Formula & Space group & System & Functional & Remark & ΔE$_{f}$ [eV per atom] & expt. \\
\hline
CSiO$_{4}$ & P2$_{1}$, monoclinic & - & DFT (PBE) & - & -1.75 & - \\
TaNbSb$_{2}$ & Cm, monoclinic & - & r2SCAN meta-GGA & - & -0.10 & - \\
Ti$_{4}$VN$_{5}$ & R-3m, rhombohedral & - & r2SCAN meta-GGA & - & -1.82 & - \\
CdZnIn$_{4}$O$_{8}$ & F-43m, cubic & - & DFT (PBEsol) & - & -1.55 & - \\
SnO$_{2}$ (tin(IV) oxide) & P6$_{2}$22, hexagonal & - & PBE+D3(BJ) & - & -1.05 & SnO2 (P42/mnm): formation enthalpy = -580.8 kJ/mol, or -2.0066 eV/atom (298 K, combustion calorimetry) \\
Ti$_{6}$AlBSb & P-6, hexagonal & - & DFT (PBE) & - & -0.45 & - \\
TaGeSi & Fdd2, orthorhombic & - & MACE-MPA-0 (machine-learned potential) & - & -0.34 & - \\
InB$_{4}$AsSb$_{4}$ & R3m, rhombohedral & - & AM05 & - & 0.33 & - \\
CdI2-type iron diiodide & - & - & vdW-DF & - & -0.52 & formation enthalpy = -27.8 kcal/mol (298 K) \\
PbSiCO & P3m1, trigonal & - & DFT (PBEsol) & - & 0.20 & - \\
Ge2BiSb3S8 & C222 & - & DFT (PBE) & doubtful: it includes the strain energy of another functional's geometry & -0.16 & - \\
rock-salt yttrium monosulphide & Fm-3m, cubic & - & r2SCAN meta-GGA & - & -2.28 & - \\
TaNb$_{2}$N$_{3}$ & Cmmm, orthorhombic & - & MACE-MPA-0 (machine-learned potential) & - & -0.93 & - \\
TiSiC$_{2}$ & P3m1, trigonal & P3m1 order with 25% unlike pairs & DFT (PBE) & doubtful: it includes the strain energy of another functional's geometry & -0.17 & - \\
W$_{3}$Mo$_{2}$N$_{5}$ & Amm2, orthorhombic & - & WC & doubtful: it includes the strain energy of another functional's geometry & -0.61 & - \\
HfNbO4 & #65 & - & DFT (PBEsol) & doubtful: it includes the strain energy of another functional's geometry & -3.20 & - \\